Simulation summary

Within DFT (PBEsol), a neutral vacant copper site (Va(Cu)) (next to 8 Au and 4 Cu) in InCu3Au4 in C2/m, monoclinic (pure-element reservoirs, 32-atom supercell) (remark: doubtful: it relaxed to a cell whose proportions differ from the given one's by over 8%) is found to have an energy of formation of 0.61 eV.

Within optB88-vdW, neutral antisite aluminum on the indium sublattice (Al(In)) (site 1 of 2) in ordered In0.75Al0.25As in R-3m, rhombohedral (pure-element reservoirs, 32-atom supercell) (remark: doubtful: it includes the strain energy of another functional's geometry) is found to have an energy of formation of -0.48 eV.

Neutral antisite tantalum on the lanthanum sublattice (Ta(La)) (site 2 of 2) in TaLa2KO6 in R3, rhombohedral (pure-element reservoirs, 30-atom supercell) was studied in r2SCAN+D3(BJ) (remark: doubtful), where its energy of formation equals 4.30 eV.

Within DFT (PBEsol), neutral antisite tin on the silicon sublattice (Sn(Si)) (site 4 of 5) in ordered Sn0.2Si0.8 in Cm, monoclinic (Sn-rich environment, 30 atoms per supercell) is found to have an energy of formation of 0.46 eV.

Neutral antisite palladium on the selenium sublattice (Pd(Se)) (3-fold site) in a sheet of Pd2Se3 (Pd-rich environment, 20 atoms per supercell) was studied in DFT (PBEsol), where its energy of formation equals 1.46 eV.

Within PET-OMat-S (machine-learned potential), a neutral vacant germanium site (Va(Ge)) (site 6 of 6) in SnSi2Ge3 in Pmm2, orthorhombic (pure-element reservoirs, 24-atom supercell) is found to have an energy of formation of 2.20 eV.

Within HSE06 hybrid DFT, a neutral Si vacancy (5-fold site) in CeOsSi3 in I4mm (25-atom cell, from the pure elements) (remark: doubtful: it includes the strain energy of another functional's geometry) is found to have an energy of formation of 2.60 eV.

A neutral In vacancy (site 1 of 4) in In2GaP2As in Cm (36-atom cell, from the pure elements) was studied in DFT (PBEsol) (remark: doubtful: it relaxed to a cell whose proportions differ from the given one's by over 8%), where its energy of formation equals 4.04 eV.

Within MACE-MPA-0+D3(BJ) (machine-learned potential), a neutral Li interstitial in TiSn3S6Se2 in P3m1 (36-atom cell, from the pure elements) is found to have an energy of formation of -2.15 eV.

Within mBEEF, neutral antisite scandium on the lanthanum sublattice (Sc(La)) in ScLaMg6 in P4/mmm, tetragonal (pure-element reservoirs, 32-atom supercell) (remark: doubtful: it includes the strain energy of another functional's geometry) is found to have an energy of formation of 0.49 eV.

A neutral vacant tantalum site (Va(Ta)) (6-fold site) in Ta4B3Sn in P63/mmc, hexagonal (pure-element reservoirs, 48-atom supercell) was studied in DFT (PBEsol), where its energy of formation equals 7.53 eV.

Neutral antisite tantalum on the niobium sublattice (Ta(Nb)) (site 2 of 2) in MoNb2TaS8 in Cm, monoclinic (pure-element reservoirs, 24-atom supercell) was studied in vdW-DF2 (remark: doubtful: it includes the strain energy of another functional's geometry), where its energy of formation equals 0.03 eV.